formula & case & functional & shortest Sn–C bond distance between the central atom and a ligand [Å] & maximum centre–ligand Sn–C bond distance [Å] & central-atom-to-ligand Sn-N distance [Å] & partial charge on the central Sn from IAO population analysis [e] & Bader charge of the central Sn atom [e] \\
\hline
gaseous SnMe3(dmp) & dmp: 3-dimethylaminopropyl & PBE0-D3(BJ) & 2.150 & 2.164 & 3.173 & 1.17 & 1.62 \\